First-principles data

Q: What does LDA give for a P dopant on an O site (PO) in a sheet of NaOH (25% P doping)?
A: The theoretical maximum gap around the Fermi energy is 1.741 eV and the theoretical HOMO-LUMO energy gap ΔE$_{HL}$ is 0.000 eV.